Simulation summary

* ClIOPa (space group R3m, No. 160): hybrid DFT (HSE06) theoretical bandgap energy 1.93 eV
* BrEuPSr (space group R3m, No. 160): hybrid DFT (HSE06) theoretical bandgap energy 1.25 eV
* rubidium protactinium sulfide Rb3PaS4 (space group Cmmm, No. 65): hybrid DFT (HSE06) theoretical bandgap energy 2.73 eV
* cesium rubidium rhenium oxide Cs3Rb2ReO6 (space group C2/m, No. 12): hybrid DFT (HSE06) theoretical bandgap energy 3.59 eV
* intermetallic Y2Co5Ni12 (space group R-3m, No. 166): DFT (r2SCAN) theoretical bandgap energy 0.00 eV
* calcium bismuth oxide CaBi2O4 (space group Fdd2, No. 43): hybrid DFT (HSE06) theoretical bandgap energy 2.21 eV
* hafnium chromium arsenide HfCrAs2 (space group P-3m1, No. 164): DFT (r2SCAN) theoretical bandgap energy 0.00 eV
* francium copper arsenide Fr3Cu3As2 (space group R-3m, No. 166): hybrid DFT (HSE06) theoretical bandgap energy 1.91 eV
* strontium iron oxide Sr4Fe6O13 (space group Iba2, No. 45): hybrid DFT (HSE06) theoretical bandgap energy 2.36 eV
* bismuth indium aluminum selenide BiIn2AlSe6 (space group C2/c, No. 15): r2SCAN+rVV10 theoretical bandgap energy 1.44 eV
* HgSe3Si (space group P-1, No. 2): hybrid DFT (HSE06) theoretical bandgap energy 2.26 eV
* C7H5CaNO5 (space group P21/c, No. 14): hybrid DFT (HSE06) theoretical bandgap energy 5.12 eV
* silver palladium chloride Ag2PdCl6 (space group Pnnm, No. 58): hybrid DFT (HSE06) theoretical bandgap energy 1.39 eV
* potassium barium cerium sulfide K2BaCeS4 (space group Imma, No. 74): hybrid DFT (HSE06) theoretical bandgap energy 1.99 eV
* C16H19NO2 (space group P21): hybrid DFT (HSE06) theoretical bandgap energy 4.92 eV
* TaP4 (space group C2/c): hybrid DFT (HSE06) theoretical bandgap energy 0.00 eV